Simulation summary

Cu4Ge2TeSSe4 (Cm), 1 + 1 superlattice by r²SCAN (remark: doubtful: the gap is so narrow that the bands may be inverted) -> CBM effective mass 0.16 mₑ
BaGaBi (No. 156) by AK13 -> CBM effective mass 0.38 mₑ
FrKAg2Te2 (No. 164) by HSE -> CBM effective mass 0.13 mₑ
LiBS2 (No. 122) by r²SCAN -> CBM effective mass 0.42 mₑ
KAlSb (C2/m) by SG4 -> CBM effective mass 0.31 mₑ
CdSiN2 (No. 122) by PBEsol+D3(BJ) -> CBM effective mass 0.31 mₑ
LiNaNb2Se6 (No. 38) by AM05 -> CBM effective mass 0.70 mₑ
LiLa2AuO2Te2 (No. 115) by GGA-PBEsol (remark: doubtful) -> CBM effective mass 4.44 mₑ
Ba2H2O2BrCl (No. 156), periodic 1/1 multilayer by r²SCAN -> CBM effective mass 0.42 mₑ
ZrGeO4 (No. 141) by TM -> CBM effective mass 0.61 mₑ
Mg2Cd2Hg2S4TeSe (No. 8), periodic 2/2 multilayer by GGA-PBEsol -> CBM effective mass 0.10 mₑ
KAu2As (I-42d) by r²SCAN -> CBM effective mass 0.28 mₑ
Ca6S5 (No. 12) by r²SCAN (remark: doubtful) -> CBM effective mass 0.62 mₑ
Pt2Ge2TeSe (No. 4), periodic 4/4 multilayer by GGA-PBEsol (remark: doubtful: two programs disagree under PBEsol) -> CBM effective mass 0.23 mₑ
AlVO4 (No. 227) by BLYP -> CBM effective mass 2.68 mₑ
CsRbAgCuTe2 (P-6m2), 2 + 2 superlattice by GGA-PBEsol -> CBM effective mass 0.07 mₑ
LaCN2Br (P21/m) by GGA-PBEsol (remark: doubtful) -> CBM effective mass 1.74 mₑ
CsGeClBr2 (No. 99) by r²SCAN -> CBM effective mass 0.12 mₑ
cristobalite-type GeO2 (No. 92) by GLLB-SC -> CBM effective mass 0.51 mₑ
CsLaCdS3 (Cmcm) by r²SCAN -> CBM effective mass 0.35 mₑ
YLuAg2Te4 (P-3m1), 1 + 1 superlattice by SCAN -> CBM effective mass 0.55 mₑ
Cd2Mg4S2Te3Se (No. 8) by GGA-PBEsol -> CBM effective mass 0.14 mₑ
chalcopyrite MgSiAs2 by GGA-PBEsol -> CBM effective mass 0.34 mₑ
AcHClI (R3m) by r2SCAN+D3(BJ) -> CBM effective mass 0.68 mₑ